First-principles data

| compound | case | method | remark | result |
|---|---|---|---|---|
| bare InAs(110) | neutral Ga atom on In's site, 1.57 nm² slab cell | HSE06-D3(BJ)//r²SCAN+rVV10 | r2SCAN+rVV10 missed its lab check | segregation energy from the sixth atomic layer to the top atomic layer (negative if favourable) 0.04 eV; segregation energy from the sixth atomic layer to the second atomic layer (negative if favourable) -0.02 eV; segregation energy from the sixth atomic layer to the third atomic layer (negative if favourable) -0.01 eV; segregation energy from the sixth atomic layer to the fourth atomic layer (negative if favourable) -0.01 eV |
| bare AlAs(110) | neutral Be atom on Al's site, 1.36 nm² slab cell | r²SCAN+rVV10 | this method missed its lab check; may include the trapping of the dopant's carrier | segregation energy from the sixth atomic layer to the top atomic layer (negative if favourable) -0.43 eV; segregation energy from the sixth atomic layer to the second atomic layer (negative if favourable) -0.14 eV; segregation energy from the sixth atomic layer to the third atomic layer (negative if favourable) -0.04 eV; segregation energy from the sixth atomic layer to the fourth atomic layer (negative if favourable) -0.02 eV |
| bare AlSb(110) | neutral C atom on Sb's site, 1.61 nm² slab cell | r²SCAN+rVV10 | this method missed its lab check | segregation energy from the sixth atomic layer to the top atomic layer (negative if favourable) 0.06 eV; segregation energy from the sixth atomic layer to the second atomic layer (negative if favourable) -0.37 eV; segregation energy from the sixth atomic layer to the third atomic layer (negative if favourable) 0.07 eV; segregation energy from the sixth atomic layer to the fourth atomic layer (negative if favourable) -0.07 eV |
| bare AlAs(110) | neutral Si atom on As's site, 1.36 nm² slab cell | HSE06-D3(BJ)//r²SCAN+rVV10 | r2SCAN+rVV10 missed its lab check | segregation energy from the sixth atomic layer to the top atomic layer (negative if favourable) -0.77 eV; segregation energy from the sixth atomic layer to the third atomic layer (negative if favourable) -0.26 eV; segregation energy from the sixth atomic layer to the fourth atomic layer (negative if favourable) -0.05 eV |